Simulation summary

Task: estimate the MACE-MPA-0 (machine-learned potential) result for the Ru-Ni compound Ru₂Ni (P3̄m1).
Answer: Voigt–Reuss–Hill shear modulus 132.8 GPa, Young's modulus (Voigt–Reuss–Hill average) 337.8 GPa, C11 508.0 GPa, C12 172.2 GPa, C13 120.1 GPa and C33 402.1 GPa

Task: estimate the DFT-PBE result for HfO2 (Pbca) (+1.6% biaxial strain in the (001) plane).
Answer: mean in-plane stress σ∥ (positive = tensile) 6.716 GPa

Task: estimate the RPBE result for the Cu-In compound CuIn₂ (I4/mmm).
Answer: computed electronic band gap 0.00 eV

Q: What does DFT-PBE give for Si2GeSn (Pmm2)?
A: The volume is 24.7 Å3/atom.

Task: estimate the DFT (LDA) result for PdNi2Si3 (P4mm) (+2% uniaxial strain along [100]).
Answer: c 14.33 Å, density 7.064 g/cm^3, ⟨dNN⟩ 2.314 Å, min. Pd–1NN distance 2.397 Å, largest Pd–ligand distance in the first coordination shell 2.761 Å and avg. transverse strain εT -0.926 %

Task: estimate the DFT-PBEsol result for PbSnSSe (R3m) (+1.6% biaxial strain in the (0001) plane, other dimensions held).
Answer: strain energy per atom 4.800 meV/atom and mean in-plane stress σ∥ (positive = tensile) 1.913 GPa

Q: What does DFT-PBEsol give for a two-dimensional (2D) nanosheet of BiSbTa₂O₄S₄ (remark: doubtful)?
A: The conduction band minimum below the vacuum level is 4.03 eV.

Q: What does DFT-PBE give for CsCl-type CdAg?
A: The lattice constant a is 3.381 Å, the density is 9.465 g/cm^3 and the ⟨dNN⟩ is 2.928 Å.
Experiment gives it a = 3.33 Å (β', B2, phase below 210 °C).

Q: What does DFT-PBE give for the calcium lithium silicide CaLi₂Si₂ (I4/mmm) (under 6 GPa)?
A: The density of electronic states g(E) within roughly 0.2 eV on either side of the Fermi level is 0.285 states/eV per atom.

Q: What does DFT-PBE give for B2 ruthenium monoaluminide (Pm3̄m) (uniaxial [001] strain of +0.8%)?
A: The lowest zone-centre optic mode frequency (negative when imaginary) is 305.6 cm-1.

Task: estimate the PW91 result for a two-dimensional (2D) nanosheet of indium monoiodide (InI).
Answer: computed direct band gap 2.084 eV

Q: What does DFT (r2SCAN) give for CdZnSn4O10 (Amm2)?
A: The formation energy is -1.71 eV/atom.

Task: estimate the DFT (r2SCAN) result for the gallium scandium aluminum nitride Ga₄ScAlN₆ (Cm).
Answer: lattice constant a 11.78 Å, b lattice parameter 3.221 Å, c 7.632 Å, density 5.148 g/cm^3, ⟨dNN⟩ 1.937 Å and angle between the a and c axes of the conventional cell 104.4 deg

Q: What does DFT (LDA) give for Zn₃Cd₂S₃Se₂ (R3m)?
A: The formation energy is -0.71 eV/atom.

Q: What does HSE06@PBE give for double perovskite barium magnesium tungstate (+1.6% isotropic strain within the (001) plane)?
A: The computed direct band gap is 4.723 eV.

Task: estimate the DFT-PBEsol result for the Mn-In-Ga compound Mn₉InGa₂ (P6̄2m) ((0001) biaxial strain, ε∥ = +2%, ε⊥ = 0) (remark: doubtful).
Answer: total magnetic moment per atom 0.36 μB/atom